## bare Mo(110) versus dried amorphous SiO2, with strained, exposed Si and 1.4 free OH per nm², initial uptake of MoCl5 with no inhibitor, precursor at 10 Pa
transition-state theory on rev-vdW-DF2//r2SCAN+rVV10 (no better than guessing on published processes) results
remark: this method missed its lab check on sticking probabilities; first steps on ideal surfaces, not a film's selectivity; one patch of a glass that a learned potential made; the limits are for a further step that takes 1 s or no time; the slab has a lower form; this approach missed its lab check on selectivity; uptake on Mo(110) may be too high; uptake on dried SiO2 may be too high
lower limit of log10 of the uptake rate on Mo(110) over that on dried SiO2 (550 °C): 0.0
upper limit of log10 of the uptake rate on Mo(110) over that on dried SiO2 (550 °C): 1.6